Computed values

Crystal  Case  Method  Remark  Result
oxygen vacancy near the a-La₂O₃/a-HfO₂ interface  d = 2.3 Å from interface 1 into a-HfO₂, local coordination 3 × Hf  HSE06  one site in one model; not converged with the cell's size; a lower structure may be missing; this method missed its lab check  transition level above valence band of amorphous La2O3 (+2/+1) 3.25 eV; transition level below conduction band of amorphous La2O3 (+2/+1) 1.47 eV; transition level above valence band of amorphous HfO2 (+2/+1) 3.93 eV; transition level below conduction band of amorphous HfO2 (+2/+1) 1.62 eV
oxygen vacancy near the a-La₂O₃/a-SiO₂ interface  d = 3.3 Å from interface 1 into a-SiO₂, local coordination 2 × Si  HSE06  one site in one model; a metastable level; not converged with the cell's size; this method missed its lab check  transition level above valence band of amorphous La2O3 (-1/-2) 3.41 eV; transition level below conduction band of amorphous La2O3 (-1/-2) 1.31 eV; transition level above valence band of amorphous SiO2 (-1/-2) 5.43 eV; transition level below conduction band of amorphous SiO2 (-1/-2) 2.04 eV